According to RPBE//r2SCAN+rVV10, the etch step (*O)2SiF2 + HF(g) + NH3(g) → (*O)SiF3 + *OH + NH3(g) (HF breaking the Si-O back bond, with NH3 as the proton's relay; once the site has reacted with 1 HF) on OH-terminated a-SiO2, 4.1 OH/nm² (1.45 nm² cell, Si site starting with 1.57 and 1.57 Å bonds to F and 1.61 and 1.61 Å bonds to O) (remark: r2SCAN+rVV10 missed its lab check on barriers; one patch of a glass that a learned potential made; one site of one small amorphous model; the surface is metastable, as it has a lower form) has an activation barrier (from the adsorbed state) of 0.92 eV, a transition-state energy (relative to the separated reactants) of -0.01 eV and a reverse barrier (from the adsorbed products) of 0.49 eV.